Simulation summary

zinc-blende gallium(III) phosphide, Bi on the P site by DD-RSH-CAM => photoluminescence linewidth at room temperature for recombination of a conduction-band electron with the defect in charge state +1 0.25 eV
titanium mononitride (TiN) (space group Fm-3m, #225), vacancy-mediated Os diffusion, substitutional on the Ti site, paired with V_Ti by r2SCAN meta-GGA (remark: not checked against measurements) => Eb(solute–vacancy), with Eb > 0 for attraction 0.33 eV
gaseous SiMe3(NHMe), name: trimethyl(methylamino)silane by binary-encounter-Bethe (BEB) theory on G0W0 levels//ωB97X-D3(BJ) (remark: not checked against measurements) => total electron-impact ionization cross section at 70 eV 18.9 Å², total electron-impact ionization cross section at 100 eV 18.2 Å², total electron-impact ionization cross section at 200 eV 14.2 Å², total electron-impact ionization cross section at 500 eV 8.18 Å², total electron-impact ionization cross section at 1000 eV 4.92 Å²
bare ZnO(10-10) in the wurtzite structure, ordered monolayer of the carboxylic acid C8H8O2 (R-COOH → RCOO* + H*, R = benzyl, H* on a surface anion), areal density 2.39 nm⁻², 2-molecule supercell by optB88-vdW on rev-vdW-DF2 geometries (remark: not checked against measurements) => SAM formation energy per molecule vs the unfunctionalized surface and gas-phase precursor (negative if exothermic) -3.15 eV
alpha-Al2O3 (space group R-3c), N on O's site next to Si on Al's site, in its lowest form at each charge by DD-r2SCAN (remark: not checked against measurements) => lowest principal value of the force dipole tensor at defect charge q = 0 (positive when it dilates the crystal) -2.7 eV, intermediate principal elastic dipole component, charge 0 (sign convention: positive = expansive) -1.7 eV, P1 in the 0 charge state (elastic dipole principal values ordered P1 ≥ P2 ≥ P3, positive for dilatation of the crystal) -0.3 eV
SiO2(101) (α-cristobalite, 4.9 single silanols/nm²), band of the Si-O stretch of O bonded to Hf and Si (mixed with the Hf-O stretch of O bonded to Hf and Si; one mode per cell) at the reacting site before the step Hf-O-H* + Ti(OMe)4 → Hf-O-Ti(OMe)3* + MeOH (earlier: HfCl4 binds at O-H and loses Cl as HCl, then H2O replaces the grafted group's Cl with OH, releasing HCl (three times)), A_cell = 1.6 nm² by DFT (PBEsol) (remark: not checked against measurements; rough, from few k-points) => infrared intensity per cell, sum of the two in-plane polarizations 34 km/mol
3C-silicon carbide (space group F-43m, #216), C-site vacancy paired with B on the C site, 3C polytype, charge 0, spin 1/2, about Cs symmetry, nucleus: C with 4 Si at 1.87 to 1.88 Å, 1.87 Å from the atom with the most spin, mean of 2 alike by PBEsol on HSE06 geometries (remark: not a gapped ground state in this method) => isotropic ¹³C hyperfine coupling constant 9.07 MHz, dipolar ¹³C hyperfine coupling constant T (A∥ = a_iso + 2T) 1.68 MHz, net spin within the atom's Voronoi cell 0.018 electrons
amorphous AlOF (a-AlOF), ligand transfer F* + HCOOH → HCOO* + HF, which hands HCOO to a top Al atom (originally bonded to 4 F and 2 O), A = 1.39 nm² per surface cell by HSE06-D3(BJ)//r2SCAN+rVV10 (remark: r2SCAN+rVV10 missed its lab check on barriers; a higher saddle may lie on the way; one site of one small amorphous model; other bonds change too; the barrier may be largely the molecule's release from another site; the starting site has a lower form) => activation energy from the adsorbed state 2.32 eV